Calculated properties

formula, symmetry, case, method, remark, E_f [eV]
Ta2Sn3S2Se8, No. 156, "neutral V_Se (site 3 of 8), 45-atom supercell, elemental reference states", optB88-vdW, doubtful: it includes the strain energy of another functional's geometry, 2.7